First-principles data

Compound	Space group	System	Method	Computed bandgap energy [eV]
monoclinic Zn2Ga2Al3	C2/m	(1 0 0) facet, 11.4 Å film	r2SCAN meta-GGA	0.00